Computed values

La2O2Se [P-3m1] was studied in r2SCAN+rVV10, where its calculated band gap equals 2.71 eV.
Within r²SCAN, Co2Ni [Pnma] is found to have an average volume per atom of 10.7 Å³ per atom.
GaTeCl [Pnnm, no. 58] was studied in HSE06, where its calculated minimum direct energy gap equals 3.17 eV.
Ni3FeO4 [I4/mmm] was studied in r2SCAN+rVV10, where its formation energy from the elements equals -1.14 eV per atom.
barium titanium germanate [P4bm, no. 100] was studied in r²SCAN, where its calculated minimum direct energy gap equals 4.55 eV.
UMoC2 [Pnma] was studied in GGA-PBE, where its formation energy from the elements equals -0.32 eV per atom.
Within r2SCAN+rVV10, Ba$_{2}$Pd [P-3m1, no. 164] is found to have a density of 4.61 g/cc, a decomposition energy (negative if stable) of 19 meV atom⁻¹, a cohesive energy of the solid of 3.36 eV per atom and a density of states at the Fermi level of 0.51 per eV per atom.
Within r²SCAN, MnCo$_{3}$B$_{2}$ [Fmm2, no. 42] is found to have an average volume per atom of 8.9 Å³ per atom.